Computed values

formula & space group & case & method & average outward movement of the atoms coordinating the defect site [Å] & largest displacement of a host atom [Å] \\
\hline
trigonal Ga2AlSb3 & P3m1 & neutral Al antisite on the Sb site (next to 3 Al and 1 Ga), 24-atom cell & DFT-PBE & -0.071 & 0.146 \\
cubic LiPtAl2 & Fm-3m & neutral Al antisite on the Pt site, 32-atom cell & DFT-r2SCAN & 0.096 & 0.096 \\
trigonal In2GaAl5N8 & P3m1 & neutral In antisite on the Al site (site 5 of 5), 48-atom cell & DFT-PBE & 0.212 & 0.218 \\
trigonal nickel(II) sulfide & P-3m1 & neutral Ni vacancy, 36-atom cell & DFT-PBE & -0.046 & 0.195 \\
triclinic Mg4SnGeSi2N8 & P1 & neutral Mg vacancy (site 2 of 4), 32-atom cell & DFT-PBEsol & 0.090 & 0.217 \\
trigonal SnPtSSe3 & P3m1 & neutral S vacancy, 24-atom cell & PBE+D3(BJ) & -0.009 & 0.715 \\
monoclinic YSc4In2N7 & Cm & neutral Sc vacancy (site 4 of 4), 28-atom cell & DFT-PBEsol & 0.176 & 0.212 \\
rhombohedral SiC4 & R3m & neutral C vacancy (site 4 of 8), 40-atom cell & DFT-PBE & 0.211 & 0.268 \\
NbWAl10 & P312 & neutral Al vacancy (site 3 of 5), 36-atom cell & DFT-PBE & -0.022 & 0.133 \\
tetragonal HfWO4 & P4/mmm & neutral O vacancy, 24-atom cell & DFT-PBE & -0.132 & 0.553 \\
tetragonal perovskite lead titanate & - & neutral Pb antisite on the Ti site, 30-atom cell & DFT-PBEsol & 0.153 & 0.237 \\
Pb3CdSe2Te2 & R-3m & neutral Pb-on-Cd antisite, 32-atom cell & DFT-PBEsol & 0.123 & 0.125 \\
CoNi2Si6 & P-3m1 & neutral Ni vacancy, 36-atom cell & DFT-PBE & -0.109 & 0.136 \\
Pb5Se3Te2 & C2/m & neutral Pb-on-Te antisite, 30-atom cell & DFT-PBEsol & -0.019 & 0.061 \\
trigonal ordered MoS1.5Te0.5 & P3m1 & neutral S vacancy (site 3 of 3), 24-atom cell & rev-vdW-DF2 & -0.013 & 0.068 \\
rhombohedral ordered Zr0.5Ti0.5N & R-3m & neutral Ti vacancy, 32-atom cell & DFT (LDA) & 0.091 & 0.104 \\